one H2 molecule on free-standing graphene with a four-atom hole (one C and its three neighbours) by HSE06-D3(BJ) on r²SCAN+rVV10 geometries (remark: r2SCAN+rVV10 missed its lab check on the few such cases measured; partly strain, at r2SCAN+rVV10's lattice constant) => potential energy at the permeation saddle point relative to infinite gas–sheet separation 1.05 eV, Ea for membrane permeation (from the physisorbed state) 1.11 eV